Ti4V2Ga3 [C2/m, #12] by DFT (r2SCAN) -> states at the Fermi level 0.71 per eV per atom
Na2CeCl6 [R-3, #148] by r²SCAN+rVV10 -> formation energy -2.22 eV/atom